optB86b-vdW predicts that a tin-for-copper substitution (Sn_Cu) in stannite Cu2ZnGeTe4 (1 out of 8) (remark: doubtful: it includes the strain energy of another functional's geometry) has a substitution energy E_sub of 1.06 eV.
EAM (force field) gives Ta5Mo4Pt (space group No. 123) an elastic modulus C44 of 94.61 GPa, a Poisson's ratio ν_H in the Hill approximation of 0.335, a polycrystalline longitudinal sound velocity of 4.624 km s⁻¹, a v_t (polycrystal) of 2.306 km s⁻¹ and a Debye temperature from elastic constants of 300.3 K.
r2SCAN predicts that a (110)-oriented surface of Rb2AcOsO6 (space group No. 225) (12.3-Å-thick slab) has a surface energy of 0.84 J/m².
optB88-vdW predicts that a neutral niobium monovacancy (V_Nb) in Ca4HfNb3N8 (space group No. 166) (supercell of 32 atoms) has a density of electronic states g(E) within roughly 0.4 eV on either side of the Fermi level of 0.215 states/eV per atom.
N12 predicts that Co substituting for Ir in CaIrP (space group P213) (1 in 8) has a substitution energy E_sub of 0.39 eV.
r2SCAN gives Rb3KC4O4 (space group Amm2) a formation energy from the elements of -0.96 eV/atom.
r2SCAN predicts that Sr4Zn4Bi3AsF4 (space group No. 107) has a volume per atom of 21.9 Å^3/atom.
mBEEF gives a neutral scandium-on-rhodium antisite (Sc_Rh) (next to 6 Ga, 6 Rh and 2 Sc) in ScRh4Ga3 (space group No. 47) (32-atom supercell, elemental reference states) (remark: doubtful: it includes the strain energy of another functional's geometry) a formation energy of 1.48 eV.
PBEsol gives a (001)-oriented surface of VPd2NiGe2 (space group No. 11) (14.4-Å-thick slab) a surface energy of 2.00 J/m².
r2SCAN gives a tungsten-for-niobium substitution (W_Nb) (site 3 of 3) in a sheet of Nb3ReSe8 (1 out of 9) (remark: doubtful) a workfunction of 5.47 eV.
HSE06 gives the (110) surface of BaCuAs (space group I41md) (9.4 Å film) an electron affinity χ of 2.57 eV.
HSE06 gives Hg substituting for Al (site 8 of 15) in Co4Al13 (space group Pnnm) (1 in 78) a density of electronic states g(E) within roughly 0.4 eV on either side of the Fermi level of 0.228 states/eV per atom.
B1WC predicts that Mg2La2N2SO (space group No. 6) has a calculated band gap of 1.64 eV.
DD-r2SCANH gives a germanium-for-oxygen substitution (Ge_O) in 2H-BaNiO3 (space group No. 194) (1 out of 18) a calculated width of the largest electronic gap close to E_F of 1.444 eV, a calculated HOMO-LUMO energy gap ΔE_HL of 1.444 eV, a net spin magnetic moment per cell of 2 Bohr magnetons and a maximum atom-resolved spin moment of 0.956 Bohr magnetons.
PBEsol predicts that a cobalt-for-iron substitution (Co_Fe) in MgFeIr2 (space group No. 123) (1 out of 8) (remark: doubtful) has a density of electronic states g(E) within roughly 0.4 eV on either side of the Fermi level of 0.869 states/eV per atom, a near-E_F spin polarization of 1.41 %, a net spin magnetic moment per cell of 2.923 Bohr magnetons and a maximum atom-resolved spin moment of 2.147 Bohr magnetons.
vdW-DF-C09 predicts that a sheet of NbS2 (space group No. 187) (3-layer-thick film) has a workfunction of 6.12 eV.
PBEsol gives MgScAg10 (space group No. 44) a density of electronic states g(E) within roughly 0.4 eV on either side of the Fermi level of 0.402 states/eV per atom and an energy of mixing ΔE_mix (reference states: ScAg5 and MgAg5, both in space group P-62m) of 8.550 meV atom⁻¹.
PBEsol gives a (010)-oriented surface of Co6Ga5Ge (space group No. 65) (6.0-Å-thick slab) (remark: doubtful) a net spin moment of 0.00 μB/atom.
LDA predicts that a sheet of TaTe3 (space group P21/m) (1 layer) has an energy of cleavage of 0.40 J/m².
LDA gives an aluminum-for-germanium substitution (Al_Ge) (site 6 of 8) in Sn5Ge8Si (space group No. 44) (1 out of 16) a density of electronic states g(E) within roughly 0.4 eV on either side of the Fermi level of 0.130 states/eV per atom.
HLE17 predicts that a chlorine-for-oxygen substitution (Cl_O) in a sheet of NiO2 (1 out of 24) has a net spin magnetic moment per cell of 1 Bohr magnetons and a maximum atom-resolved spin moment of 0.261 Bohr magnetons.
PBEsol predicts that Nb2Co3Ir3 (space group No. 69) has a volume per atom of 13.2 Å^3/atom.
HSEsol gives a (100)-oriented surface of Mg2CdSe2Te (space group No. 36) (13.0-Å-thick slab) a calculated E_g^dir of 2.991 eV.
PBEsol+DMFT gives a neutral V vacancy (site 1 of 2) in Ta2WV3C6 (space group C2/m) (24-atom cell) a largest long-lived d-shell local moment in the paramagnetic state of 0.181 Bohr magnetons and a largest instantaneous d-shell magnetic moment of 1.754 Bohr magnetons.